Formula & Space group & System & Theory & Remark & Result \\
\hline
Si2N2O in the amorphous state & - & one Ne atom, at one cell's bottleneck, in a ring of 5 Si, 4 N and 1 O atoms, centred 2.07 Å from the nearest atom of the undisturbed glass, closest contact Ne to N 2.31 Å, at the transition state & r2SCAN+rVV10 & a learned potential made the glass & q_Bader(Ne) -0.07 e; greatest distance moved by any atom of the glass 0.26 Å; strain energy of the glass network 0.36 eV \\
InGaZnO4 & P2/m & N on O's site next to N on O's site, Ga and Zn ordered in rows, charge +3, spin 1/2, on the O site with 2 Ga and 2 Zn at a mean 1.99 Å and the O site with 1 Ga and 3 In at a mean 2.15 Å, about Cs symmetry, nucleus: N with 1 N at 1.18 Å and 1 Ga at 1.98 Å, part of the defect, 1.18 Å from the atom with the most spin & r2SCAN on HSE06 geometries & in a test radical the isotropic part was over 25% off the all-electron value & ¹⁴N isotropic hyperfine coupling constant 9.82 MHz; axial part b of the ¹⁴N hyperfine interaction (A∥ = a_iso + 2b) 16.4 MHz \\
α-cristobalite SiO2(101) slab with single (Q3) silanols at a coverage of 4.9 nm⁻² & - & N atom (in Cl4H2NSi2; bonded to 2 H and Si; accepting an H bond from O, donating an H bond to O) of the adsorbed product of the step O-Si(SiCl3)Cl2* + NH3 → O-Si(SiCl3)Cl(NH2)* + HCl (earlier: Si2Cl6 binds at O-H and loses Cl as HCl; SiCl3 = trichlorosilyl), adsorption density 0.61 nm⁻² & PBEsol ΔSCF on r2SCAN+rVV10 geometries & not checked against measurements; the product may have lower forms & N 1s core-level shift with respect to N bound to 3 H atoms in gaseous NH3 -0.61 eV \\
GaAs & F-43m & [110] tensile deformation with full transverse and shear relaxation & DFT (r2SCAN) & - & true tensile stress at 30% strain 13.6 GPa; true tensile stress at 32.5% strain 13.3 GPa \\
H2PO4⁻-mediated Ge–O cleavage of Ge(OH)3-OSiH3, a cluster model of oxidized SiGe, in aqueous solution & - & associative pathway, 3 additional explicit waters, etchant concentration 1 mol/L & ωB97M-V/SMD//B3LYP-D4 & this method missed its lab check & electronic energy of the pre-reaction complex with respect to the separated reactants -60.1 kJ mol⁻¹; electronic energy of the first saddle point (Ge–O bond formation) measured from the separated reactants -47.0 kJ mol⁻¹; electronic energy of INT (adduct) relative to infinitely separated reactants -65.2 kJ mol⁻¹; E_elec(TS2, Ge–O breaking and H transfer) − E_elec(separated reactants) -28.5 kJ mol⁻¹; E_elec(PC) rel. to isolated reactants -52.6 kJ mol⁻¹ \\
cassiterite (SnO2) & - & N dopant on an O site, charge +2, spin 1/2, about C1 symmetry, nucleus: Sn with 6 O at 2.04 to 2.09 Å, 4.31 Å from the atom with the most spin & DD-PBE0 on HSE06 geometries & this charge is never the stable one & Voronoi atomic spin population ρ 0.000 electrons \\
In-Zn-O in the amorphous phase (In:Zn at. ratio 1:1) & - & H atom (neighbours Zn at 1.76 Å (which has 3 O), In at 1.97 Å (5 O); nearest O at 2.72 and 2.75 Å) at an O vacancy holding one H (charge +1; as H on metal; the missing O was bonded to 1 In and 3 Zn; nearest metals Zn at 1.7 Å, In at 2.2 Å, Zn at 2.4 Å, Zn at 2.5 Å and In at 3.3 Å) & HSE06 on r2SCAN geometries & such values missed their lab check, which had only other elements; a learned potential made the glass & ²H quadrupolar coupling constant (C_Q) 0.056 MHz; η (EFG) 0.17 \\
fourth intermediate in the aqueous cleavage of the Si-O bond of SiF3-OSiH3 (a cluster model of SiO2) by H2PO4⁻ & - & 3 further explicit waters, etchant at 1 mol/L, associative path; at this point: adduct & B3LYP-D4/C-PCM & - & length of the Si–O bond to the leaving group 1.927 Å \\
titanium-doped HfO2, orthorhombic, space group Pbcn (No. 60), 6.25% cation-site doping & - & -2% biaxial strain relative to the polar phase's (001) plane, lowest-energy orientation for this phase, one Hf30Ti2O64 SQS cell & DFT-PBEsol & not checked against measurements & energy difference from the polar Pca2_1 film, E − E_film(Pca2_1) 8.6 meV per formula unit \\
amorphous InGaZnO_x (In/Ga/Zn molar ratio 10/1/1) & - & O atom (bonded to 3 In and 1 Zn; 3.06 Å from the defect) at interstitial H (charge -1; as H on metal; nearest metals In at 1.7 Å, In at 2.2 Å, Zn at 2.3 Å, Zn at 3.4 Å and In at 3.5 Å) & DFT (r2SCAN) & such values missed their lab check; a learned potential made the glass; usually not the lowest form at this charge; includes a lasting rearrangement of the glass & NQCC C_Q for ¹⁷O 3.84 MHz; η (EFG) 0.42 \\
reaction Al(EtCp)Cl2* → Al(EtCp)Cl* + Cl* on Al/Co-terminated CoAl(110) & - & - & harmonic transition-state theory on rev-vdW-DF2 & this method missed its lab check on barriers & log₁₀ of the forward rate constant kf (s⁻¹) at 200 °C 11.8; log₁₀ of the forward rate constant kf (s⁻¹) at 300 °C 11.9; log₁₀ of the forward rate constant kf (s⁻¹) at 400 °C 12.0; log10 of the reverse reaction rate per site in s⁻¹ at unit coverages and 300 °C 10.2; base-10 logarithm of the reactive sticking coefficient at 300 °C 0.0 \\
otherwise hydrogen-terminated Si(110) surface & - & reaction AsH2C(CH3)3(g) → AsHC(CH3)3* + H* (dissociative adsorption) at two bonded surface atoms (bare Si and bare Si), in-plane supercell area 1.25 nm² & r2SCAN+rVV10 & not checked against measurements & adsorption energy prior to reaction, negative for binding -1.25 eV; energy change on going from the separated reactants to the product -2.33 eV; E_rxn at the most stable site found (product vs. separated reactants) -2.71 eV \\
single Hf atom on freestanding graphene with a H-terminated four-atom hole (one C and its three neighbours), one H on each of 6 rim atoms & - & - & HSE06+rVV10 on r2SCAN+rVV10 geometries & not checked against measurements; assumes that the spin changes freely; leaving the opening costs more & through-sheet diffusion barrier from where the atom lands 0.15 eV \\
HfO2:(Gd,Ta) in the polar Pca2₁ phase, on 12.5% and 12.5% of cation sites respectively & - & cell and ions relaxed to zero stress, single Hf24Gd4Ta4O64 SQS cell, single-domain state, 1 along the long axis, 3 along P measured from the fluorite phase & r2SCAN+rVV10 & not checked against measurements & piezoelectric coefficient d33 -3.0 pm/V; piezoelectric coefficient d31 -3.8 pm/V; piezoelectric coefficient d32 -1.7 pm/V; piezoelectric coefficient d15 -3.1 pm/V; piezoelectric coefficient d24 8.1 pm/V; film piezoelectric modulus d33,f under substrate clamping, along c -4.67 pm/V \\
cleavage of the Si–C bond in Si(OH)F2-CH3, a molecular model of low-k organosilicate glass, by the HF2⁻ ion in water & - & associative pathway, 3 additional explicit waters, etchant concentration 1 mol/L & DLPNO-CCSD(T)/CBS//B3LYP-D4 plus ωB97M-V/SMD solvation & this method missed its lab check & G(INT3, adduct) − G(separated reactants) at 25 °C 18.7 kJ mol⁻¹; Gibbs energy of the fourth transition state relative to the separated reactants (Si-C breaks and H transfer, 25 °C) 128.6 kJ/mol; free energy of the product complex with respect to the isolated reactants at 25 °C -110.3 kJ mol⁻¹ \\
the aqueous conversion of [Zn(C2H7O7P2)(H2O)4]⁺ (octahedral, singlet, ligand bound by 2 phosphoryl O, protonated at alcohol O and phosphoryl O ×3) to [Zn(C2H7O7P2)(H2O)5]⁺ (octahedral, singlet, ligand bound by 1 phosphoryl O, protonated at alcohol O and phosphoryl O ×3) & - & balanced by liquid water; ligand, in any protonation state: 1-hydroxyethane-1,1-diphosphonate & PBE0-D3(BJ)/SMD//B3LYP-D4 with no outer waters & not checked against measurements & standard Gibbs energy change (ΔG°, 25 °C) 1.2 kJ mol⁻¹ \\